DFT results

1. AsRuSb (space group #31), -1% biaxial strain in the (010) plane, indexed on the ordered cell: HSE06@PBE calculated largest Eg near the Fermi energy 0.631 eV, calculated gap between the highest occupied and lowest unoccupied levels 0.631 eV
2. N8Si5Zr (space group #82), vanadium dopant on a silicon site (site 1 of 2), 1-in-10 replacement: HSE06 (remark: doubtful) calculated largest Eg near the Fermi energy 2.234 eV, net spin magnetization integrated over the cell 1 μ_B